[transition-state theory on ωB97M-V//r2SCAN+rVV10] a-HfO2 (6.7 OH/nm²), HfCl4 adsorbed on a full inhibitor layer of pinacolborane (bound by HBpin + H* → BC6H12O2* + H2; 3.3 per nm²), less one molecule per cell,, 1.19 nm² cell (remark: not checked against measurements; it binds more strongly between the inhibitors; one patch of a glass that a learned potential made; with estimated vibrations): Arrhenius E_des for intact molecular desorption at 250 °C = 0.55 eV, log10 k_des (k_des in s⁻¹) for desorption of the intact molecule at 150 °C = 9.9, log10 k_des (k_des in s⁻¹) for desorption of the intact molecule at 250 °C = 11.2, log10 k_des (k_des in s⁻¹) for desorption of the intact molecule at 350 °C = 12.0